Calculated properties

monoclinic Hf5Zr3Pt2Cu2 (Cm, #8) by GAM -> DOS near EF (about ±0.4 eV) 0.709 states/eV per atom
fluorite-type cobalt disilicide, Na substituting for Si, 1/16 substitution by HSEsol -> DOS near EF (about ±0.4 eV) 0.295 states/eV per atom
rhombohedral titanium dichloride (R3m, #160), two-dimensional (2D) nanosheet, 3L by r²SCAN+D3(BJ) -> energy of cleavage 0.34 J/m^2
SrRhO6At (P312) by SCAN+rVV10 -> computed Eg^dir 0.810 eV
tetragonal La2Cu4Zn3Ga (P-4m2, #115), neutral Ga self-interstitial, 30-atom supercell by DFT (r2SCAN) -> largest host-atom relaxation distance 2.519 Å
tetragonal CdZn4S3Se2 (I-4m2, #119) by DFT (r2SCAN) -> atomic volume 21.8 Å^3/atom
monoclinic KLaTi2O6 (C2/m, #12), S substituting for O (4-fold site), 1/18 substitution by DFT (r2SCAN) -> ΔE_sub 2.72 eV
monoclinic BaZn2Al2Ga3 (Cm, #8) by DFT (r2SCAN) -> mean nearest-neighbour (NN) distance of aluminum for a coordination number of 2 2.575 Å, mean nearest-neighbour (NN) distance of gallium for a coordination number of 2 2.615 Å
monoclinic Zr4Zn2In5 (P2/m, #10) by SOGGA -> DOS near EF (about ±0.4 eV) 0.476 states/eV per atom
tetragonal Ta2Co2Al (100) (P4/mbm, #127), 6.8 Å thick film by AM05 -> computed band gap 0.00 eV
orthorhombic PtSnS (100) (Pca21, #29), 12.2 Å thick film by DFT (r2SCAN) -> ionization potential 4.85 eV
rhombohedral Ga7N3As4 (R3, #146), neutral Ga vacancy (site 1 of 3), 42-atom supercell by r²SCAN+D3(BJ)-ATM (remark: doubtful: the moment doesn't fit the electron count, so bands are partly filled on this k-mesh) -> net μ_spin per cell 0.778 Bohr magnetons, largest local magnetic moment (spin contribution) 0.092 Bohr magnetons
tetragonal Ag5Cu4 (101) (I4/mmm, #139), 11.3 Å thick film by EAM (force field) -> γ_surf 1.26 J/m^2
Ru2Co2NiSi10, thin film exposing the (110) face, film thickness ~9 Å, plane indexed on the ordered lattice by DFT (LDA) -> DOS near EF (about ±0.2 eV) 0.427 states/eV per atom
La2AgZn4Ge3 (P-4m2) by vdW-DF2 -> DOS near EF (about ±0.4 eV) 0.332 states/eV per atom
Nb5Mo5Si6 (P1), neutral Si vacancy (site 4 of 5), 32-atom cell by DFT-PBEsol -> DOS near EF (about ±0.4 eV) 0.616 states/eV per atom
orthorhombic BaIr2Ga3 (Cmcm, #63), Al substituting for Ga (6-fold site), 1/12 substitution by WC -> DOS near EF (about ±0.4 eV) 0.438 states/eV per atom
tetragonal CrBO4 (I-4, #82) by M06-2X (remark: doubtful) -> computed width of the largest electronic gap close to EF 6.026 eV
triclinic Ag14MnAu (P-1, #2) by PBEsol+DMFT -> largest long-lived d-shell local moment in the paramagnetic state 3.949 Bohr magnetons, maximum equal-time d-shell moment 4.013 Bohr magnetons
orthorhombic LuScMn4C4 (F222, #22) by DFT-PBEsol -> E_form -0.41 eV per atom
tetragonal Ba7Bi3O2 (I4/mmm, #139), Sn substituting for Bi (9-fold site), 1/6 substitution by BEEF-vdW (remark: doubtful: it includes the strain energy of another functional's geometry) -> ΔE_sub 0.34 eV
rhombohedral bismuth selenide, C substituting for Se (3-fold site), doped with 16.7% carbon by N12-SX -> computed width of the largest electronic gap close to EF 0.357 eV, computed electronic gap between occupied and empty levels 0.191 eV; vs observed: undoped Bi2Se3 (tetradymite type, R-3m): band gap = 0.28 eV
Na8SbSe7 (Cm), middle pair by DFT-PBEsol (remark: doubtful) -> pairwise interaction energy ΔE_int (positive = repulsive) -0.826 eV
orthorhombic Nb2CuSi2 (100) (Immm, #71), 7.3 Å thick film by DFT (r2SCAN) -> DOS near EF (about ±0.2 eV) 0.672 states/eV per atom
monoclinic Mg4Zn4S7Se (Pm, #6), neutral Zn vacancy (site 4 of 4), relative to the pure elements, supercell of 32 atoms by hybrid DFT (HSE06) -> E_form 4.66 eV
La5Ag4Al (P4/mmm), Tl substituting for Al, 1 in 4 by DFT-PBEsol -> ΔE_sub -0.14 eV
tetragonal ThRuSi3 (100) (I4mm, #107), 6.3 Å thick film by hybrid DFT (HSE06) -> DOS near EF (about ±0.2 eV) 0.264 states/eV per atom
monoclinic Ga6Al4AsN3P6 (C2, #5) by DFT-PBEsol -> conduction-band effective mass 0.14 m₀
tetragonal tin selenide (I4/mmm, #139) by mBEEF (remark: doubtful: it includes the strain energy of another functional's geometry) -> E_form -0.31 eV per atom; vs observed: SnSe (Pnma): formation enthalpy = -21.7 kcal/mol (298 K, hot-zone calorimetry)
inverse trirutile WV2O6, Sn substituting for vanadium, 1/8 substitution by DFT (r2SCAN) -> ΔE_sub 2.82 eV
tetragonal ZrAg2In (P4mm, #99), neutral Zr-on-Ag antisite (12-fold site), 32-atom supercell by r²SCAN+SOC -> DOS near EF (about ±0.4 eV) 0.592 states/eV per atom
orthorhombic strontium carbonate (110) (Ama2, #40), 10.7 Å thick film by DFT-PBEsol -> electron affinity 1.29 eV